Formula, Symmetry, System, Functional, Remark, κL at 300 K with 1 × 10¹⁷ defects/cm³ [W/m·K], κL at 300 K with 1 × 10¹⁸ defects/cm³ [W/m·K], "Lattice thermal conductivity κl (300 K, 1e19 defects/cm³) [W/m·K]", Lattice contribution to the thermal conductivity at 300 K with 1 × 10²⁰ defects per cm³ [W/m·K], Lattice thermal conductivity at 300 K for a defect concentration of 1 × 10²¹ cm⁻³ [W/m·K]
zinc-blende gallium antimonide, "F4̄3m, cubic", "substitutional Te on the Sb site, q = +1, without phonon-carrier scattering", r2SCAN + T-matrix and Boltzmann transport, this method missed its lab check on dopants that give free carriers; the defect's scattering is probably a little low, 36.2, 36.2, 35.8, 32.3, 19.4